DFT results

* hafnia in Pbcn, [001] axis strained uniaxially by +1.5%: GLLB-SC effective mass of electrons 1.07 m0
* LaRhNiSnSb in P4/nmm: PET-OMat-S (machine-learned potential) GH 41.68 GPa, Hill-averaged Young's modulus 110.2 GPa, elastic tensor component C11 155.0 GPa, elastic tensor component C12 56.82 GPa, elastic tensor component C13 92.09 GPa, elastic tensor component C33 141.0 GPa